Q: What does MS-PBEl give for an ultrathin sheet of rhombohedral As2 Ca1 Ge2 (R-3m) (2-layer slab)?
A: The electron affinity is 3.69 eV.